Computed values

InGaZnO4, recoiling O atom, layered, Ga/Zn-ordered structure, axes b < a < c, bonded to 1 Ga and 3 In, 182-atom cell at 0 K, kicked along [1 -0.25 -0.31], 65° from pointing at a bonded neighbour, on a line that passes 0.7 Å from the O atom 4.5 Å ahead, one trajectory after a recoil of 13.1 eV
functional: HSE06 on r2SCAN geometries
remark: not checked against measurements; may depend on the k-points and the cell's size
excess energy of the relaxed damaged cell over the undamaged cell: 6.45 eV

SiO2, PKA on the O sublattice, α-quartz type, 2-fold Si coordination, 180 atoms per supercell, 0 K, knock-on about 3° off the compression direction of one of its bonds, at 3° to the vector to a bonded atom and 71° to the c axis, aimed 0.1 Å wide of the Si atom 1.6 Å downrange
functional: r2SCAN molecular dynamics
remark: not checked against measurements
excess energy of the relaxed damaged cell over the undamaged cell following a recoil of 51.4 eV: 18.82 eV

AlAs in F-43m, PKA on the As sublattice, 144-atom simulation box at 0 K, individual trajectory at recoil energy 46.9 eV, 4 bonded Al neighbours, impulse along [-0.08 -1 -0.75] at 33° to the direction towards one of them, As atom 4.0 Å forward along the recoil axis and 0.6 Å off it
functional: HSE06 on r2SCAN geometries
remark: not checked against measurements
excess energy of the relaxed damaged cell over the undamaged cell: 12.64 eV

AlF3, PKA on the F sublattice, 176-atom α-AlF3 supercell at 0 K, 2-fold Al-coordinated recoil atom, direction ≈ [0001] + 3°, 54° to the nearest bond, b = 0.8 Å for the F atom 4.1 Å ahead, one trajectory, T_recoil = 15.7 eV
functional: RPBE on r2SCAN geometries
remark: not checked against measurements
excess energy of the relaxed damaged cell over the undamaged cell: 5.62 eV

InP in F-43m, recoiling P atom, bonded to 4 In, 144-atom cell at 0 K, kicked along [0.75 0.4 1], 54° from pointing at a bonded neighbour, on a line that passes 1.4 Å from the P atom 3.9 Å ahead, one trajectory after a recoil of 10.9 eV
functional: PBEsol on r2SCAN geometries
remark: not checked against measurements
excess energy of the relaxed damaged cell over the undamaged cell: 2.78 eV

GaP in F-43m, PKA on the P sublattice, T = 0 K, 144 atoms, CN = 4 (Ga), initial velocity along [-0.2 -1 -0.57], 29° off the PKA→bonded neighbor vector, impact parameter b = 1.1 Å to Ga 2.1 Å ahead
functional: r2SCAN molecular dynamics
remark: not checked against measurements
excess energy of the relaxed damaged cell over the undamaged cell following a recoil of 20.6 eV: 4.30 eV
excess energy of the relaxed damaged cell over the undamaged cell following a recoil of 24.8 eV: 4.30 eV
excess energy of the relaxed damaged cell over the undamaged cell following a recoil of 29.7 eV: 4.30 eV
excess energy of the relaxed damaged cell over the undamaged cell following a recoil of 35.7 eV: 3.04 eV
excess energy of the relaxed damaged cell over the undamaged cell following a recoil of 39.1 eV: 3.04 eV
excess energy of the relaxed damaged cell over the undamaged cell following a recoil of 42.8 eV: 8.70 eV

WSe2, PKA on the Se sublattice, 2H, 3-fold W-coordinated PKA, 150 atoms, T = 0 K, r2SCAN+rVV10 lattice constants, PKA direction [-1 0.24 0.76 0.03] at 38° to a bond, impact parameter 1.0 Å on the Se atom 3.1 Å ahead, one run, E_PKA = 27.1 eV
functional: HSE06 on r2SCAN geometries
remark: not checked against measurements
excess energy of the relaxed damaged cell over the undamaged cell: 6.91 eV

AlSb in F-43m, PKA on the Sb sublattice, primary knock-on atom with 4 bonds to Al, given 14.3 eV of kinetic energy along [0.32 -0.48 1], 26° from head-on with a bonded neighbor, aimed 1.2 Å wide of the Al atom 2.4 Å ahead, one 144-atom simulation at 0 K
functional: PBEsol on r2SCAN geometries
remark: not checked against measurements
excess energy of the relaxed damaged cell over the undamaged cell: 3.81 eV

GaN in P63mc, PKA on the Ga sublattice, wurtzite, coordinated by 4 N, 192-atom supercell at 0 K, recoil direction about 3° from [0001] and 3° from the direction to a bonded neighbor, impact parameter 0.1 Å with the N atom 1.9 Å ahead, single trajectory at a recoil energy of 42.8 eV
functional: HSE06 on r2SCAN geometries
remark: not checked against measurements
excess energy of the relaxed damaged cell over the undamaged cell: 7.98 eV

HfO2, PKA on the O sublattice, m-phase (baddeleyite, a < b < c, β = 99°), PKA coordinated by 4 Hf, 192 atoms, T = 0 K, recoil along [1 0.58 -0.25] at 31° to a bonded-neighbour direction, passing 1.0 Å from the O atom 2.8 Å downrange, one trajectory, E_PKA = 35.7 eV
functional: HSE06 on r2SCAN geometries
remark: not checked against measurements
excess energy of the relaxed damaged cell over the undamaged cell: 5.52 eV

Sb2Te3, PKA on the Te sublattice, tetradymite, CN = 3 (Sb), 140-atom cell, T = 0 K, r2SCAN+rVV10 cell parameters, knock-on direction ≈3° off [11-20] and 42° off the line to a bonded neighbour, straight path missing the Te atom 4.3 Å ahead by 0.2 Å, E_PKA = 8.29 eV, single trajectory
functional: HSE06 on r2SCAN geometries
remark: not checked against measurements
excess energy of the relaxed damaged cell over the undamaged cell: 2.09 eV

SiC in P63mc, PKA on the C sublattice, 4H structure, 0 K, supercell of 192 atoms, struck atom 4-fold coordinated by Si on one of the symmetry-distinct sites, initial kinetic energy 97.2 eV, directed ≈3° from [0001] and 68° from the line to a bonded atom, aimed 0.2 Å wide of the Si atom 3.1 Å down the path, one simulation
functional: PBEsol on r2SCAN geometries
remark: not checked against measurements
excess energy of the relaxed damaged cell over the undamaged cell: 16.22 eV

Al2O3, PKA on the Al sublattice, corundum structure, PKA coordinated by 6 O, 190-atom supercell at 0 K, recoil direction [0.22 -0.47 0.25 1], 41° from the direction to a bonded neighbor, impact parameter 0.7 Å with the Al atom 2.6 Å ahead, single trajectory, PKA energy 39.1 eV
functional: PBEsol on r2SCAN geometries
remark: not checked against measurements
excess energy of the relaxed damaged cell over the undamaged cell: 3.70 eV

GaSb in F-43m, recoiling Ga atom, bonded to 4 Sb, 144-atom cell at 0 K, kicked along [-1 -0.72 0.65], 11° from pointing at a bonded neighbour, on a line that passes 0.5 Å from the Sb atom 2.6 Å ahead, one trajectory after a recoil of 15.7 eV
functional: HSE06 on r2SCAN geometries
remark: not checked against measurements
excess energy of the relaxed damaged cell over the undamaged cell: 6.36 eV

Si2N2O, recoiling N atom, sinoite structure, axes c < b < a, bonded to 3 Si, 200-atom cell at 0 K, kicked along [0.24 -0.08 -1], 35° from pointing at a bonded neighbour, on a line that passes 1.0 Å from the Si atom 1.4 Å ahead, one trajectory after a recoil of 20.6 eV
functional: HSE06 on r2SCAN geometries
remark: not checked against measurements
excess energy of the relaxed damaged cell over the undamaged cell: 2.34 eV

WS2, PKA on the W sublattice, 2H form, one trajectory with 32.6 eV transferred to an atom bound to 6 sulfur atoms, supercell of 150 atoms at 0 K on the r2SCAN+rVV10 lattice, initial momentum approx. 3° off [-1010] and 38° off the direction toward a bonded neighbour, its line passing 1.5 Å from the S site 1.9 Å further on
functional: r²SCAN
remark: not checked against measurements; run without spin, though a magnetic state lies lower
excess energy of the relaxed damaged cell over the undamaged cell: 10.33 eV